Simulation summary

Ca2N2Cl (space group C2/c) by PBEsol (remark: without LO-TO splitting) → highest-frequency Γ mode without LO–TO splitting 1307 cm⁻¹
trigonal Ti3TaGa2C2 (space group P3m1) by PET-MAD-S 1.6 (machine-learned potential) (remark: without LO-TO splitting) → highest-frequency Γ mode without LO–TO splitting 633 cm⁻¹
Cd4SnSe5 (space group I4/mmm), on the lattice of Cd4SnS5 by r²SCAN (remark: without LO-TO splitting) → highest-frequency Γ mode without LO–TO splitting 210 cm⁻¹
In2MnZnF6 (space group Fm-3m), -2% biaxial strain in the (110) plane by HSE06 (remark: without LO-TO splitting) → highest-frequency Γ mode without LO–TO splitting 480 cm⁻¹
hexagonal Zn4InGaO7 (space group P63/mmc) by PBEsol (remark: without LO-TO splitting) → highest-frequency Γ mode without LO–TO splitting 618 cm⁻¹
trigonal In3Ga3As4P2 (space group P3m1) by PET-MAD-S 1.6 (machine-learned potential) (remark: without LO-TO splitting) → highest-frequency Γ mode without LO–TO splitting 351 cm⁻¹
Zn2CdHgS3Se (space group Pm), +1.2% biaxial strain in the (001) plane by HSE06 (remark: without LO-TO splitting) → highest-frequency Γ mode without LO–TO splitting 303 cm⁻¹
hexagonal CrIr5 (space group P-62m) by PBEsol (remark: without LO-TO splitting) → highest-frequency Γ mode without LO–TO splitting 246 cm⁻¹
triclinic LuMoO4Br (space group P-1), +0.8% axial strain in the [001] direction by r²SCAN (remark: without LO-TO splitting) → highest-frequency Γ mode without LO–TO splitting 958 cm⁻¹
tetragonal TiAgZnIn (space group P4mm) by PET-OMAD-S (machine-learned potential) (remark: without LO-TO splitting) → highest-frequency Γ mode without LO–TO splitting 226 cm⁻¹
monoclinic CuHg2InTe4 (space group Cm) by PBEsol (remark: without LO-TO splitting) → highest-frequency Γ mode without LO–TO splitting 170 cm⁻¹
Nb8Ag (space group I4/mmm) by r²SCAN (remark: without LO-TO splitting) → highest-frequency Γ mode without LO–TO splitting 226 cm⁻¹
PCl2Br (space group P1) by rVV10 (remark: without LO-TO splitting) → highest-frequency Γ mode without LO–TO splitting 429 cm⁻¹
trigonal TiNbV2N4 (space group P3m1) by PBEsol (remark: without LO-TO splitting) → highest-frequency Γ mode without LO–TO splitting 690 cm⁻¹
tetragonal Ta4Au (space group I4/m) by EAM (force field) (remark: doubtful: it relaxed to a cell whose proportions differ from the given one's by over 8%; without LO-TO splitting) → highest-frequency Γ mode without LO–TO splitting 151 cm⁻¹
Hf2TiTe6 (space group P-3m1), -2% biaxial strain in the (0001) plane by r²SCAN+D3(BJ) (remark: without LO-TO splitting) → highest-frequency Γ mode without LO–TO splitting 267 cm⁻¹